crystal  system  method  remark  result
amorphous multicomponent oxide with In, Ga and Zn cations in a mole ratio of 10:1:1  O atom (bonded to 2 In and 1 Ga; 3.65 Å from the defect) at an O vacancy (charge +2; the missing O was bonded to 3 In; nearest metals In at 1.7 Å, In at 2.3 Å, In at 2.4 Å, In at 3.1 Å and In at 3.3 Å)  HSE06 on r2SCAN geometries  such values missed their lab check; a learned potential made the glass; includes a lasting rearrangement of the glass; the sign means little, as η is near 1  ¹⁷O quadrupolar coupling constant C_Q 5.20 MHz
amorphous multicomponent oxide with In, Ga and Zn cations in a mole ratio of 4:2:3  O atom (bonded to 2 In and 1 Ga; 3.73 Å from the defect) at an O vacancy holding one H (charge -1; as H on metal; the missing O was bonded to 3 In; nearest metals In at 1.4 Å, In at 2.1 Å, In at 2.3 Å, Zn at 2.9 Å and Zn at 3.3 Å)  HSE06 on r2SCAN geometries  such values missed their lab check; a learned potential made the glass; it may ionize in a larger cell; metals trap two of the electrons, and in HSE06 such forms are almost never as stable as charge +1  ¹⁷O quadrupolar coupling constant C_Q 5.15 MHz
amorphous InGaZnO4 (cooled at 3 K/ps)  O atom (bonded to 1 In, 1 Ga and 1 Zn; 3.55 Å from the defect) at interstitial H (charge -1; as H on metal; nearest metals Zn at 1.6 Å, Zn at 1.8 Å, Ga at 3.0 Å, Zn at 3.4 Å and Zn at 3.4 Å)  r2SCAN  such values missed their lab check; a learned potential made the glass; usually not the lowest form at this charge; includes a lasting rearrangement of the glass  ¹⁷O quadrupolar coupling constant C_Q 4.99 MHz; EFG tensor asymmetry 0.25
amorphous multicomponent oxide with In, Ga and Zn cations in a mole ratio of 1:1:2  O atom (bonded to 2 In and 2 Zn; 3.86 Å from the defect) at an O vacancy (charge 0; the missing O was bonded to 2 In and 1 Ga; nearest metals In at 2.0 Å, In at 2.4 Å, Ga at 2.6 Å, Zn at 3.1 Å and In at 3.8 Å)  r2SCAN  such values missed their lab check; a learned potential made the glass  ¹⁷O quadrupolar coupling constant C_Q 3.10 MHz; EFG tensor asymmetry 0.85